Computed values

- orthorhombic ZrHf₅Sc₂N₂ [Amm2], -0.75% (100) biaxial strain: PET-OMat-S (machine-learned potential) volume 18.5 Å3/atom
- Cu2PbGeS4 [I-4], +2.4% biaxial strain in the (001) plane, other dimensions held: PET-MAD-S 1.6 (machine-learned potential) lowest optical-branch frequency at the BZ center (negative for an imaginary mode) 42.83 cm⁻¹
- rhombohedral CuNi₃MgP₁₀ [R3m]: PBE max. atomic spin moment ms 0.000 μ_B
- orthorhombic WZrC₂ [Pmm2], uniaxial ε_[001] = -3%, ε⊥ = 0: LDA calculated electronic band gap 0.00 eV
- orthorhombic PdNi₂Co [Cmmm]: MACE-MPA-0 (machine-learned potential) ΔEf 0.07 eV atom⁻¹
- Y2CoTiO6 [Fm-3m]: PBEsol total DOS at the Fermi energy 0.248 states/eV per atom, electron spin polarization in an energy window around EF 79.82 %, max. atomic spin moment ms 0.710 μ_B
- LiCuMnO2 [Pnma]: r2SCAN total magnetic moment per atom 0.99 μ_B/atom
- tetragonal Ni₆FeMn [P4/mmm]: PBEsol total magnetic moment per atom 1.20 μ_B/atom